At the r²SCAN level, the (001) facet of CuP2 (copper diphosphide) (P21/c, no. 14) (13.7 Å film) shows a surface energy of 1.36 J/m².